N replacing O (NO) (site 4 of 4) in MgO8Cl2 [P2_1/c, No. 14] (1 out of 32) was studied in r2SCAN meta-GGA, where its lattice constant a equals 4.877 Å, its lattice constant b equals 8.487 Å, its lattice constant c equals 7.894 Å, its mean distance from the doped site to its nearest neighbour equals 1.529 Å and its change in volume per atom equals 0.862 %.
A two-dimensional (2D) nanosheet of Pb2HgO2Cl2 [C2/m, No. 12] (2L) was studied in r2SCAN+rVV10, where its ionization energy equals 6.18 eV.
Within r2SCAN meta-GGA, a neutral N interstitial in Ta3MoS6Se2 [Imm2] (24-atom cell, from the pure elements) (remark: doubtful: it includes the strain energy of another functional's geometry) is found to have a defect formation energy of 1.55 eV.
The (1 0 0) face of Zr2Sn intermetallic [Pnma, No. 62] (t_film = 11.8 Å) was studied in mTASK, where its work function equals 2.89 eV.
Within DFT (PBEsol), a neutral Se vacancy (VSe) (next to 2 Cd and 2 Zn) in cadmium mercury zinc selenide Cd3HgZn2Se6 [Cm, No. 8] (36-atom supercell, referenced to the pure elements) is found to have a defect formation energy of 2.62 eV.
Within DFT-LDA, CoRuCu10 intermetallic [Cm, No. 8] is found to have a density of states within about 0.4 eV of the Fermi level of 0.680 states/eV per atom, a spin polarisation near the Fermi level of -16.63 % and a largest spin moment on one atom of 1.287 μB.
Within HSE12, a thin film exposing the (010) face of magnesium telluride MgTe (with a thickness of about 14 Å) is found to have an ionization energy of 6.51 eV.
Ga replacing Zn (GaZn) in Ba4Mg3Zn intermetallic [P4/mmm, No. 123] (1 out of 4) was studied in HSE06 hybrid DFT, where its density of states within about 0.4 eV of the Fermi level equals 0.782 states/eV per atom.
Within DFT (PBEsol), Ga replacing Au (GaAu) (site 3 of 3) in Au5Ag intermetallic [P-6m2, No. 187] (dopant: Ga, 2.22%) is found to have a density of states within about 0.4 eV of the Fermi level of 0.290 states/eV per atom.
Within DFT (PBEsol), the magnesium cadmium oxide MgCd3O4 [Pmmm, No. 47] is found to have a volume of 12.3 Å³/atom.
The (10-10) face of Ti3Ni3Ge2Si [P-62m, No. 189] (t_film = 21.3 Å) was studied in HSE06 hybrid DFT, where its work function equals 3.67 eV.
Within HISS, the (11-20) face of indium manganese vanadium fluoride InMnVF6 [P312, No. 149] (t_film = 5.5 Å) is found to have a net moment of 0.78 μB/atom.